* clean TiN(100) slab versus an a-Si3N4 slab with mixed termination (4.3 NH2 + 4.3 NH per nm²), initial uptake of hydridodimethylaluminium with no inhibitor, precursor pressure of 10 Pa: transition-state theory on optB88-vdW//r²SCAN+rVV10 (no better than guessing on published processes) (remark: r2SCAN+rVV10 missed its lab check on sticking probabilities; first steps on ideal surfaces, not a film's selectivity; one patch of a glass that a learned potential made; the limits are for a further step that takes 1 s or no time; the slab has a lower form; this approach missed its lab check on selectivity; uptake on Si3N4 may be too high; uptake on TiN(100) may be too high) lower limit of log10 of the uptake rate on TiN(100) over that on Si3N4 (350 °C) -2.6, upper limit of log10 of the uptake rate on TiN(100) over that on Si3N4 (350 °C) 0.0